First-principles data

* monoclinic Sn2PtMg2 [C2/m]: r²SCAN calculated E_g (with SOC) 0.00 eV